Compound; Case; Theory; Average Bader charge of Sn [e]; Average Bader charge of Hf [e]; Average Bader charge of Zr [e]; Average Bader charge of O [e]
Sn-doped antipolar orthorhombic Pbca Hf₀.₅Zr₀.₅O₂ with 6.25% of the cation sites occupied by Sn; clamped to the polar phase's (111) plane at 0% biaxial strain, in its own lowest orientation, one quasi-random Hf15Zr15Sn2O64 cell; r²SCAN+rVV10; 2.60; 2.73; 2.69; -1.35